Calculated properties

[PBEsol] intermetallic Mg4Pt2PdAu (space group R-3m), neutral Au vacancy, pure-element reservoirs, 32-atom supercell: formation energy = 0.98 eV
[PBEsol] CdZn7Te8 (space group P3m1), neutral Te vacancy (site 8 of 8), 48-atom cell, from the pure elements: formation energy = 3.06 eV